At the LAK on r²SCAN geometries level, an O atom (bonded to 1 In and 3 Ga; 3.76 Å from the defect) at an O vacancy holding one H (charge +1; as H on metal; the missing O was bonded to 1 In, 1 Ga and 1 Zn; nearest metals Ga at 2.0 Å, In at 2.1 Å, Zn at 2.7 Å, In at 3.1 Å and Ga at 3.4 Å) in melt-quenched amorphous InGaZnO₄ (quench rate 270 K/ps) (remark: such values missed their lab check; a learned potential made the glass) shows a ¹⁷O quadrupole coupling C_Q (eQV_zz/h) of 2.09 MHz.

According to HSE06 on r²SCAN geometries, an O atom (bonded to 1 Ga and 3 Zn; 2.84 Å from the defect) at interstitial H (charge -1; as H on metal; nearest metals Ga at 1.6 Å, Ga at 2.3 Å, Zn at 2.6 Å, Zn at 3.1 Å and Zn at 3.3 Å) in amorphous In-Ga-Zn-O (In:Ga:Zn = 1:3:6) (remark: such values missed their lab check; a learned potential made the glass; usually not the lowest form at this charge) has a ¹⁷O quadrupole coupling C_Q (eQV_zz/h) of 3.16 MHz.

At the DFT-r2SCAN level, an O atom (bonded to 4 In; 2.95 Å from the defect) at interstitial H (charge -1; as H on metal; nearest metals In at 1.8 Å, In at 2.1 Å, In at 3.1 Å, In at 3.5 Å and In at 3.7 Å) in amorphous indium-gallium oxide (3:1 In:Ga) (remark: such values missed their lab check; a learned potential made the glass; usually not the lowest form at this charge; the sign means little, as η is near 1) shows a ¹⁷O quadrupole coupling C_Q (eQV_zz/h) of 2.56 MHz and an electric-field-gradient (EFG) asymmetry η of 0.92.

At the HSE06 on r²SCAN geometries level, an O atom (bonded to 2 Ga and 2 Zn; 3.80 Å from the defect) at an O vacancy (charge 0; the missing O was bonded to 2 Ga and 2 Zn; nearest metals Ga at 1.4 Å, Ga at 1.6 Å, Zn at 2.1 Å, Zn at 2.6 Å and Ga at 3.4 Å) in amorphous gallium-zinc oxide (2:1 Ga:Zn) (remark: such values missed their lab check; a learned potential made the glass; the sign means little, as η is near 1) shows a ¹⁷O quadrupole coupling C_Q (eQV_zz/h) of 2.38 MHz.